{"formula": "Na2GeO3", "sg": "Cmc21", "xc": "DFT-r2SCAN", "shear modulus [GPa]": 30.2, "Young's modulus [GPa]": 77.6, "Poisson ratio": 0.29, "density [g/cm³]": 3.36, "hydrostatic bulk modulus [GPa]": 60.0, "universal anisotropy index": 0.65, "observed": "density = 3.31 g/cm³ (orthorhombic)"}
{"formula": "C6H18F4GeP2", "sg": "#14", "xc": "r2SCAN+rVV10", "electrons per atom (filled shells, P 3p)": 2.6, "band centre from the valence band top (filled shells, P 3p) [eV]": -3.27, "electrons per atom (filled shells, H 1s)": 0.7, "band centre from the valence band top (filled shells, H 1s) [eV]": -4.89, "electrons per atom (filled shells, F 2p)": 5.6, "band centre from the valence band top (filled shells, F 2p) [eV]": -2.42}
{"formula": "lanthanum bismuth oxide La9Bi5O5", "sg": "#85", "xc": "r2SCAN+rVV10", "volume [Å³/atom]": 27.4}
{"formula": "barium calcium zirconium oxide Ba4CaZr5O15", "sg": "#65", "xc": "DFT-r2SCAN", "field gradient Vzz (Ca) [×10²¹ V/m²]": -0.67, "field gradient's asymmetry (Ca)": 0.58, "quadrupole coupling size (Ca) [MHz]": 0.662, "highest NQR line (Ca) [MHz]": 0.137}
{"formula": "olivine-type CaYGaO4", "xc": "DFT-r2SCAN", "distance to the next valence band [eV]": 0.00}
{"formula": "cesium barium strontium bromide Cs3BaSr2Br9", "sg": "#164", "xc": "r2SCAN+rVV10", "formation energy [eV/atom]": -2.25}
{"formula": "intermetallic VNiIr", "sg": "#8", "xc": "DFT-r2SCAN", "net magnetic moment [μB/atom]": 0.00}
{"formula": "beryllium zinc tin arsenide BeZnSn2As4", "sg": "#121", "xc": "DFT-r2SCAN", "bulk over shear modulus": 1.62, "longitudinal sound speed [km/s]": 4.74, "transverse sound speed [km/s]": 2.76, "mean sound speed [km/s]": 3.06, "Debye temperature [K]": 317, "minimum lattice thermal conductivity [W/(m K)]": 0.69}
{"formula": "intermetallic LaAu2In3", "sg": "#12", "xc": "DFT-r2SCAN", "unscreened plasma energy of free electrons [eV]": 3.35, "least unscreened plasma energy over polarisations [eV]": 2.44, "lowest plasmon [eV]": 11.84, "plasmonic quality −ε1/ε2 at 633 nm": 0.45, "sunlight absorbed by an opaque piece [%]": 34, "daylight through a 10 nm film [%]": 20}
{"formula": "intermetallic LaNi2Cu10", "sg": "#69", "xc": "DFT-r2SCAN", "field gradient Vzz (La) [×10²¹ V/m²]": -1.46, "field gradient's asymmetry (La)": 0.45, "quadrupole coupling size (La) [MHz]": 7.26, "highest NQR line (La) [MHz]": 1.52, "field gradient Vzz (Ni) [×10²¹ V/m²]": 3.31, "field gradient's asymmetry (Ni)": 0.86}
{"formula": "intermetallic Li2AuIn", "sg": "#216", "xc": "DFT-r2SCAN", "electrons per atom (filled shells, Au 5d)": 9.7, "band centre from the Fermi level (filled shells, Au 5d) [eV]": -4.78, "electrons per atom (filled shells, In 5s)": 1.4, "band centre from the Fermi level (filled shells, In 5s) [eV]": -5.76, "electrons per atom (filled shells, In 5p)": 2.8, "band centre from the Fermi level (filled shells, In 5p) [eV]": -2.40}
{"formula": "K3WBr2Cl6", "sg": "C2/m", "xc": "DFT-HSE06", "calculated least direct gap [eV]": 1.34}